substrate-free HfO2 film 8 cation layers thick, cut parallel to the (-101) plane of the monoclinic P21/c crystal, O → 2 F substitution, 1 per 35 Å² on each side; r2SCAN+rVV10 (remark: not checked against measurements); tensile (+) or compressive (−) surface stress along the cell's 5.18 Å axis: 0.74 N/m; diagonal component of the surface stress tensor perpendicular to the 5.18 Å lattice vector (tension taken as positive): 2.23 N/m; absolute in-plane shear surface stress parallel to the 5.18 Å cell edge: 0.01 N/m